Simulation summary

Within TASK, O3PbTi [R3c, No. 161] is found to have a median of the optical transition energies of 7.131 eV.
TeZn [P4_2/mnm, No. 136] (+4.5% [110]/[001] shear strain) was studied in mTASK, where its median of the optical transition energies equals 5.803 eV.
Within HSE06+BSE, Hf2N2Se [Immm, No. 71] is found to have a median of the optical transition energies of 5.229 eV.
BrF2Na [R-3m, No. 166] (-2.4% (0001) biaxial strain) was studied in DFT (r2SCAN), where its median of the optical transition energies equals 8.646 eV, its strain energy per atom equals 3.638 meV/atom and its average in-plane stress (tensile positive) equals -1.153 GPa.
F6PbZr [Cmme, No. 67] was studied in HSE06+BSE, where its median of the optical transition energies equals 7.716 eV.
Within DFT-PBEsol, AsLi2S4Tl [I-42m, No. 121] (+0.5% (100) biaxial strain) is found to have a median of the optical transition energies of 4.900 eV, a strain energy per atom of 0.096 meV/atom and an average in-plane stress (tensile positive) of 0.217 GPa.
Within MN12-L, rhombohedral AgBiSe2 is found to have a median of the optical transition energies of 2.669 eV.
Within TASK, MgO4Sr [C2, No. 5] (+1% (100) biaxial strain) is found to have a median of the optical transition energies of 11.76 eV.
Ba2In2O5 [Ima2] was studied in DFT (r2SCAN), where its median of the optical transition energies equals 8.174 eV.
Within DFT (r2SCAN), AgClH2O [Pmma, No. 51] is found to have a median of the optical transition energies of 9.255 eV.
Cl2H8N4Zn [C2/m, No. 12] was studied in DFT (r2SCAN), where its median of the optical transition energies equals 10.74 eV.
V2O5 [Pnma] was studied in DFT (r2SCAN), where its median of the optical transition energies equals 5.861 eV.
Within DFT-PBEsol, MgTe [P6_3/mmc, No. 194] (at 4 GPa) is found to have a median of the optical transition energies of 4.913 eV.
CdPb3S4 [P-43m, No. 215] was studied in TASK, where its median of the optical transition energies equals 5.874 eV.
Ag3CuS2 [I4_1/a, No. 88] was studied in r²SCAN+D4, where its median of the optical transition energies equals 4.117 eV.
Ti3Si4C7 [R3m] (at 4.5 GPa) was studied in BEEF-vdW, where its median of the optical transition energies equals 3.777 eV.
Within mBJ, Ba2CdSe2F2 [P-4m2] (+3.6% shear strain between [100] and [001]) is found to have a median of the optical transition energies of 6.704 eV.
Within AK13, As3In5S3 [Pmm2, No. 25] is found to have a median of the optical transition energies of 4.902 eV.
Within HSE06+BSE, F6NaTa [R-3m, No. 166] is found to have a median of the optical transition energies of 11.29 eV.
CsGaSe2 [Immm, No. 71] (at 8 GPa) was studied in DFT-PBEsol, where its median of the optical transition energies equals 5.486 eV.
Within DFT (r2SCAN), C6Cu3LiNa2 [R32, No. 155] is found to have a median of the optical transition energies of 4.351 eV.
Within AM05, chalcopyrite BCuSe2 is found to have a median of the optical transition energies of 4.524 eV.
Within r²SCAN+rVV10, CsInBiH [P3m1] is found to have a median of the optical transition energies of 2.548 eV.
ordered MgSe0.8Te0.2 [I4/mmm, No. 139] was studied in DFT-PBEsol, where its median of the optical transition energies equals 5.100 eV.